Calculated properties

Bi2In3SbTe9 (Cm), sheet, 2 layers; r²SCAN+SOC (remark: doubtful); conduction band minimum below the vacuum level: 4.94 eV
orthorhombic AgAuBr3Cl3Cs2 (Fmm2, no. 42); HSE06@PBE; computed electronic band gap: 1.33 eV